RPBE run on orthorhombic ScCoSi [Pnma, no. 62], (101) slab finished: adsorption energy of NH by RPBE = -0.83 eV, adsorption energy of NH2 by RPBE = -1.04 eV, adsorption energy of NH less that of NH2 by RPBE = 0.21 eV
RPBE run on monoclinic UHf3C4 [C2/m, no. 12], (001) slab finished: adsorption energy of NH by RPBE = 0.14 eV, adsorption energy of NH2 by RPBE = -0.48 eV, adsorption energy of NH less that of NH2 by RPBE = 0.61 eV
RPBE run on ZrAl4C4 [P-3m1], (0001) surface finished: adsorption energy of NH by RPBE = 1.44 eV